Calculated properties

r2SCAN meta-GGA gives Mo2Al (space group P-3m1) an intrinsic resistivity at 300 K of 13.8 μΩ·cm.
DFT (PBEsol) predicts that RuNi3Al4 (space group P4/mmm) has a single-crystal elastic constant C33 of 226.9 GPa, a single-crystal elastic constant C44 of 119.9 GPa, an isotropic Poisson ratio (VRH) of 0.310, a polycrystalline longitudinal sound velocity of 6.600 km/s, a transverse wave speed c_T in a polycrystalline solid of 3.461 km/s and a Debye temperature from elastic wave velocities of 501.3 K.